Formula  Symmetry  Case  Theory  Result
LiNbCoAl  F4̄3m, cubic  under uniaxial strain of -2.4% in the [110] direction  PBEsol  volume 12.7 Å^3/atom
Os2BC3  Fmm2  -  PBEsol  Debye temperature from elastic constants 459.8 K
InMnOSe  P4/nmm, tetragonal  -  PET-OMat-S (machine-learned potential)  volume 22.5 Å^3/atom
HgInTeI  P3m1, trigonal  (0001) biaxial strain, ε = +1.6%  DD-RSH-CAM  calculated E_gap 1.40 eV
Pt₈Al  I4/mmm, tetragonal  under uniaxial strain of -2% in the [001] direction  vdW-DF-C09  volume 14.9 Å^3/atom
Ba₂Cu₂PAs  P6̄m2, hexagonal  (101̄0) biaxial strain, ε = -3%  PET-OMAD-S (machine-learned potential)  volume 22.5 Å^3/atom
ZnTiGa₂  P4/mmm, tetragonal  constrained to the MgTiGa₂ lattice  HSE06  calculated E_gap 0.00 eV
Ca₂Ag₂CuNi₇  Pm, monoclinic  -  r2SCAN  D(E) averaged from about 0.4 eV below to about 0.4 eV above EF 0.971 states/eV per atom